Computed values

LAK run on SrIrIn2 (space group Cmcm), r2SCAN structure, axes a < c < b finished: ballistic conductance per area (across the (001) plane) = 0.459 ×10¹⁵ S/m², ballistic conductance per area (across the (100) plane) = 0.512 ×10¹⁵ S/m², ballistic conductance per area (across the (010) plane) = 0.251 ×10¹⁵ S/m², ballistic conductance per area (across the (110) plane) = 0.488 ×10¹⁵ S/m², ballistic conductance per area (across the (101) plane) = 0.502 ×10¹⁵ S/m², ballistic conductance per area (across the (011) plane) = 0.417 ×10¹⁵ S/m²
DFT (PBEsol) run on tin triphosphide (space group #166), after r2SCAN structural relaxation finished: ballistic conductance per area (across the (0001) plane) = 0.341 ×10¹⁵ S/m², ballistic conductance per area (across the (10-10) plane) = 0.250 ×10¹⁵ S/m², ballistic conductance per area (across the (11-20) plane) = 0.255 ×10¹⁵ S/m², ballistic conductance per area (across the (10-11) plane) = 0.263 ×10¹⁵ S/m²
r2SCAN + SOC run on CaGe (space group Cmcm), r2SCAN structure, axes c < a < b finished: ballistic conductance per area (across the (111) plane) = 0.283 ×10¹⁵ S/m²
hybrid DFT (HSE06) run on TlCu4S3 (space group P4/mmm), r2SCAN structure finished: ballistic conductance per area (across the (001) plane) = 0.116 ×10¹⁵ S/m², ballistic conductance per area (across the (100) plane) = 0.322 ×10¹⁵ S/m², ballistic conductance per area (across the (110) plane) = 0.291 ×10¹⁵ S/m², ballistic conductance per area (across the (101) plane) = 0.302 ×10¹⁵ S/m², ballistic conductance per area (across the (111) plane) = 0.282 ×10¹⁵ S/m²
DFT (PBEsol) run on BaCuSn2 (space group Cmcm), r2SCAN structure, axes c < a < b finished: ballistic conductance per area (across the (001) plane) = 0.467 ×10¹⁵ S/m², ballistic conductance per area (across the (100) plane) = 0.433 ×10¹⁵ S/m², ballistic conductance per area (across the (010) plane) = 0.230 ×10¹⁵ S/m², ballistic conductance per area (across the (110) plane) = 0.433 ×10¹⁵ S/m², ballistic conductance per area (across the (101) plane) = 0.424 ×10¹⁵ S/m², ballistic conductance per area (across the (011) plane) = 0.462 ×10¹⁵ S/m²
hybrid DFT (HSE06) run on ReTi2B2 (space group #127), after r2SCAN structural relaxation finished: ballistic conductance per area (across the (001) plane) = 0.567 ×10¹⁵ S/m², ballistic conductance per area (across the (100) plane) = 0.306 ×10¹⁵ S/m², ballistic conductance per area (across the (110) plane) = 0.289 ×10¹⁵ S/m², ballistic conductance per area (across the (101) plane) = 0.507 ×10¹⁵ S/m², ballistic conductance per area (across the (111) plane) = 0.465 ×10¹⁵ S/m²
DFT (PBEsol) run on LiRhAl2 (space group Fm-3m) (remark: not checked against measurements) finished: ballistic conductance per area (across the (001) plane) = 0.907 ×10¹⁵ S/m², ballistic conductance per area (across the (110) plane) = 0.890 ×10¹⁵ S/m², ballistic conductance per area (across the (111) plane) = 0.902 ×10¹⁵ S/m², ballistic conductance per area (mean over all planes) = 0.901 ×10¹⁵ S/m²
r2SCAN + SOC run on hafnium diantimonide (space group #58), structure optimized with r2SCAN, axes chosen so that b > a > c finished: ballistic conductance per area (across the (001) plane) = 0.0880 ×10¹⁵ S/m², ballistic conductance per area (across the (100) plane) = 0.0576 ×10¹⁵ S/m², ballistic conductance per area (across the (010) plane) = 0.0977 ×10¹⁵ S/m², ballistic conductance per area (across the (110) plane) = 0.0721 ×10¹⁵ S/m², ballistic conductance per area (across the (101) plane) = 0.0859 ×10¹⁵ S/m², ballistic conductance per area (across the (011) plane) = 0.0910 ×10¹⁵ S/m²